r²SCAN+rVV10//rev-vdW-DF2 gives Si<sub>3</sub>H<sub>8</sub>* → SiH<sub>3</sub>SiHSiH<sub>3</sub>* + H* over Si-terminated TaSi<sub>2</sub>(10-12) in the presence of 3.9 N(CH<sub>3</sub>)<sub>2</sub> per nm² (1.53 nm² cell) (remark: the same calculation in rev-vdW-DF2 missed its lab check on clean surfaces' barriers; an adsorbed state may be short-lived; it may split as it lands; the saddle has no imaginary mode on a rigid slab; the layer rearranges into a higher form than its reference, and a lower one may exist; the saddle is mainly another motion than the bond's breaking) an activation barrier relative to the adsorbed reactant of 0.73 eV.
r²SCAN on HSE06 geometries predicts that the sulfur-arsenic pair (S<sub>Si</sub>–As<sub>Si</sub>) in diamond cubic Si [No. 227] (charge 0, spin 1/2, about Cs symmetry, nucleus: Si with 4 Si at 2.36 to 2.37 Å, 5.87 Å from the atom with the most spin, mean of 2 alike) (remark: the cell is far too small for this state) has an integrated spin magnetization in the atom's Voronoi volume of 0.010 electrons.
r²SCAN ΔSCF on r²SCAN+rVV10 geometries gives a surface Zn atom (bonded to 4 O; 2.6 Å below the adsorbate-free surface's top heavy atom) beside intact adsorbed (3-dimethylaminopropyl)dimethylindium on amorphous InGaZnO<sub>4</sub> with 6.9 OH groups/nm² (coverage 0.86 per nm²) (remark: its lab check passed, but had no case like this; one small patch, and a learned potential made the glass; the surface is metastable, as it has a lower form; partly dissociated, with a bond stretched by over 18%; its calibration, in a metal, may not carry over; a bond of the surface opens) an E<sub>B</sub>(Zn 2p3/2) (adsorbate-free surface E<sub>vac</sub> = 0, calibrated to one experimental line) of 1025.78 eV.
PBEsol on rescaled r²SCAN geometries gives Ar trapped at a vacancy in Al [Fm-3m] (Ar next to 12 Al, including the vacancy's formation, Ar taken from Ar gas) (remark: not checked against measurements) a dissolution energy neglecting zero-point vibrations of 4.65 eV and a ZPE-corrected solution energy (ZPE from r2SCAN) of 4.68 eV.